## BaAg2RhCl8 (space group P-1)
r2SCAN+rVV10 results
net magnetization: 0.036 T
P(E_F): -46 %

## monoclinic Mg2Pd3Pt4 (space group C2/m, monoclinic)
DFT (r2SCAN) results
Pd 4d electron count per atom (filled states): 9.4
centre of gravity of the occupied Pd 4d states with respect to the Fermi energy: -2.74 eV
Pt 5d electron count per atom (filled states): 9.1
centre of gravity of the occupied Pt 5d states with respect to the Fermi energy: -2.98 eV

## tetragonal La2MgN2I2 (space group I4/mmm, tetragonal)
r2SCAN+rVV10 shifted to the HSE06 gap results
calculated absorption threshold measured from the band-gap energy: 0.92 eV
direct absorption edge (α = 10 μm⁻¹): 3.32 eV
α at 589 nm (direct transitions only): 0.73 per μm
maximum theoretical PV efficiency for a 0.5-micrometer-thick absorber (direct absorption only): 10.3 %

## monoclinic TlNiS (space group P21/c, monoclinic)
r2SCAN+rVV10 results
average Bader charge of Tl: 0.47 e
average Bader charge of Ni: 0.32 e
average Bader charge of S: -0.79 e